Simulation summary

## tetragonal Al4ZnNi2Hf (I4/mmm), neutral Hf_Zn, 32 atoms per supercell, pure elements as reference
r2SCAN+rVV10 results
ΔEf: 0.45 eV

## PdPtNi3 (Pm)
r2SCAN results
electronic density of states near the Fermi level (within about 0.4 eV): 0.894 states/eV per atom
spin polarization near EF: -62.13 %
highest spin magnetic moment among all atomic sites: 1.002 Bohr magnetons
alloy formation enthalpy from the Pm parent compounds Pt2Ni3 and Pd2Ni3: 6.098 meV/atom

## rhombohedral TiHfN2 (R-3m), neutral Hf_Ti, 28-atom supercell
r2SCAN results
average outward displacement of the defect's nearest neighbors: 0.018 Å
maximum atomic displacement in the host lattice: 0.050 Å

## tetragonal In2Al3LiS4Se4 (P-4)
PET-OMAD-S (machine-learned potential) results
mean atomic volume: 23.8 Å³ per atom

## Sc6GeTe3S2 (C2)
PET-OMat-S (machine-learned potential) results
B0: 68 GPa

## monoclinic Nb5Ta3As3P5 (Cm), neutral H_i, 32-atom supercell
HSE06 results
electronic density of states near the Fermi level (within about 0.4 eV): 0.219 states/eV per atom

## cubic AlB3N4 (P-43m), neutral V_B, 32 atoms per supercell, pure elements as reference
PBEsol results
remark: doubtful
ΔEf: 6.96 eV

## (11-20) trigonal Al2NiPd3Zr2 surface (P3m1), thickness t = 6.3 Å
PBEsol results
electronic density of states near the Fermi level (within about 0.2 eV): 0.900 states/eV per atom